Simulation summary

MS0 predicts that Rh3AgCu2Al2 (space group Pmmm) (+1.6% uniaxial strain along [010]) has a DOS within ~0.2 eV of EF of 0.387 states/eV per atom. DFT (LDA) gives Ba2 Ga1 Se1 (space group Cmcm) ([100]–[001] shear strain: +3%) a DOS within ~0.2 eV of EF of 0.640 states/eV per atom. SCAN predicts that Hf1 Se6 Sn1 Zr1 (space group P3m1) (at 1.5 GPa) has a DOS within ~0.2 eV of EF of 0.363 states/eV per atom. DFT (r2SCAN) predicts that Pt4 Ru5 (space group I4/mmm) (+2% [110] uniaxial strain) has a DOS within ~0.2 eV of EF of 0.856 states/eV per atom, a total energy per atom referenced to zero strain of 6.323 meV per atom and a uniaxial normal stress (compression negative) of 7.087 GPa. MS2 predicts that Nb2VN3 (space group R32) (+0.8% uniaxial strain along [1-100]) has a DOS within ~0.2 eV of EF of 0.106 states/eV per atom. WC gives LiTiPt2 (space group P4/mmm) a DOS within ~0.2 eV of EF of 0.555 states/eV per atom and a Fermi velocity averaged over the Fermi surface of 4.185 10⁵ m/s. rVV10 predicts that Ta2W3Ti2 (space group R-3m) has a DOS within ~0.2 eV of EF of 1.265 states/eV per atom. MVS gives Cr1 Ir3 (space group P6₃/mmc) a DOS within ~0.2 eV of EF of 0.752 states/eV per atom, a spin polarisation in the vicinity of the Fermi level of 24.63 % and a maximum site-projected spin moment of 2.252 Bohr magnetons. OFR2 predicts that Al1 Ba1 Zn2 (space group Cmcm) has a DOS within ~0.2 eV of EF of 0.505 states/eV per atom. rev-vdW-DF2 predicts that Sb3 Se4 (space group R3̄m) (-3.6% [112̄0] uniaxial strain) has a DOS within ~0.2 eV of EF of 0.413 states/eV per atom, a total energy per atom referenced to zero strain of -0.494 meV per atom and a uniaxial normal stress (compression negative) of 0.155 GPa. AM05 gives Nb3 Ta2 Ti2 (space group R3̄m) a DOS within ~0.2 eV of EF of 1.701 states/eV per atom. DFT (PBEsol) predicts that La2CuN3 (space group Immm) (+2.4% biaxial strain in the (100) plane) has a DOS within ~0.2 eV of EF of 0.716 states/eV per atom, a spin polarisation in the vicinity of the Fermi level of -12.01 %, a maximum site-projected spin moment of 0.054 Bohr magnetons, a total energy per atom referenced to zero strain of 14.80 meV per atom and an avg. in-plane stress (+ = tension) of 6.345 GPa. DFT (r2SCAN) predicts that Ag2Cd2InGa (space group Pm) (+1.2% biaxial strain in the (001) plane) has a DOS within ~0.2 eV of EF of 0.305 states/eV per atom, a total energy per atom referenced to zero strain of 1.529 meV per atom and an avg. in-plane stress (+ = tension) of 0.987 GPa. DFT (PBEsol) gives Ag7 Sn2 (space group P3̄m1) (cell parameters taken from Ag₇Al₂) a DOS within ~0.2 eV of EF of 0.222 states/eV per atom. vdW-DF2 predicts that Cu1 La2 Ni1 (space group P2₁/m) has a DOS within ~0.2 eV of EF of 0.978 states/eV per atom. r2SCAN+rVV10 gives Mo1 Re1 Se6 Ti1 (space group Cm) (ε_biax = -1.2% in the (010) plane) a DOS within ~0.2 eV of EF of 0.223 states/eV per atom, a total energy per atom referenced to zero strain of 2.348 meV per atom and an avg. in-plane stress (+ = tension) of -1.386 GPa. DFT (r2SCAN) gives Al4 Au1 Ni1 Sr2 (space group Amm2) (ε_biax = -2% in the (001) plane) a DOS within ~0.2 eV of EF of 0.443 states/eV per atom and an avg. in-plane stress (+ = tension) of -3.245 GPa. DFT (LDA) gives Al1 Ba1 O3 (space group Pm3̄m) a DOS within ~0.2 eV of EF of 0.945 states/eV per atom, a G_Hill of 70.57 GPa, a modulus of elasticity (Hill average) of 185.1 GPa, an elastic stiffness coefficient c11 of 245.2 GPa, an elastic stiffness coefficient c12 of 123.0 GPa and an elastic stiffness coefficient c44 of 77.70 GPa. MS-B86bl gives Co4 Ga3 Mn1 (space group Pmmm) (remark: doubtful) a DOS within ~0.2 eV of EF of 0.397 states/eV per atom, a spin polarisation in the vicinity of the Fermi level of 50.65 % and a maximum site-projected spin moment of 3.297 Bohr magnetons. mBEEF predicts that Co4 Ga3 Nb1 (space group I4/mmm) has a DOS within ~0.2 eV of EF of 0.300 states/eV per atom, a spin polarisation in the vicinity of the Fermi level of 6.63 % and a maximum site-projected spin moment of 0.827 Bohr magnetons. DFT (PBEsol) predicts that Bi3 Ni1 Pt1 (space group P2₁/m) (-1.5% [001] uniaxial strain) has a DOS within ~0.2 eV of EF of 0.534 states/eV per atom, a total energy per atom referenced to zero strain of 0.876 meV per atom and a uniaxial normal stress (compression negative) of -0.703 GPa. DFT (r2SCAN) predicts that IrNi6 (space group R-3m) has a DOS within ~0.2 eV of EF of 1.227 states/eV per atom, a spin polarisation in the vicinity of the Fermi level of -65.94 % and a maximum site-projected spin moment of 0.869 Bohr magnetons. DFT (r2SCAN) predicts that chromium ditelluride (space group Pnnm) (biaxially strained by +1% in the (001) plane, cell otherwise fixed) (remark: not the ground state) has a DOS within ~0.2 eV of EF of 0.559 states/eV per atom, a maximum site-projected spin moment of 3.188 Bohr magnetons, a total energy per atom referenced to zero strain of 2.100 meV per atom and an avg. in-plane stress (+ = tension) of 1.333 GPa. LDA+U predicts that AuCuSO (space group R3m) has a DOS within ~0.2 eV of EF of 0.529 states/eV per atom and a Fermi velocity averaged over the Fermi surface of 3.018 10⁵ m/s. DFT (r2SCAN) predicts that Ge1 Rh2 Si1 Sr2 (space group P4mm) (ε_biax = -1% in the (001) plane) has a DOS within ~0.2 eV of EF of 0.483 states/eV per atom and an avg. in-plane stress (+ = tension) of -1.430 GPa. DFT (r2SCAN) predicts that Al4 Ca1 Cd1 Ge2 (space group R3̄m) has a DOS within ~0.2 eV of EF of 0.184 states/eV per atom. DFT (LDA) gives HfVNb2N2 (space group Amm2) a DOS within ~0.2 eV of EF of 0.728 states/eV per atom. WC gives Ru1 Si1 Zr1 (space group P6̄2m) (ε = +4.5% along [112̄0], all other strain components zero) a DOS within ~0.2 eV of EF of 0.512 states/eV per atom. DFT (PBEsol) gives As4 Ga1 In2 Sb1 (space group I4̄2m) (cell parameters taken from In₂GaAlAs₄) a DOS within ~0.2 eV of EF of 0.279 states/eV per atom. AM05 predicts that Fe2 Ge2 Zr1 (space group I4/mmm) has a DOS within ~0.2 eV of EF of 1.060 states/eV per atom, a spin polarisation in the vicinity of the Fermi level of -51.93 % and a maximum site-projected spin moment of 0.976 Bohr magnetons. vdW-DF-cx gives Ge2 Pt2 Y1 (space group I4/mmm) a DOS within ~0.2 eV of EF of 0.535 states/eV per atom. DFT (r2SCAN) predicts that Cr6 Ga1 Ge1 (space group Pm3̄) (ε_biax = +2.4% in the (001) plane) has a DOS within ~0.2 eV of EF of 0.765 states/eV per atom, a total energy per atom referenced to zero strain of 19.56 meV per atom and an avg. in-plane stress (+ = tension) of 10.60 GPa.